DFT results

Q: What does DFT-PBEsol give for a single Ir adatom at an A step (with a square microfacet) of Ti(0001) (remark: the adatom is metastable, as it's lower once it enters or rearranges the surface)?
A: The closest Ti contact distance at the base of the step is 2.41 angstrom and the magnitude of the Hirshfeld-partitioned spin moment at the step foot is 0.00 μB.